Calculated properties

formula	symmetry	method	Zr–neighbour distance averaged over the 8 closest atoms [angstrom]
ZrSnO₄	#15	DFT-r2SCAN	2.238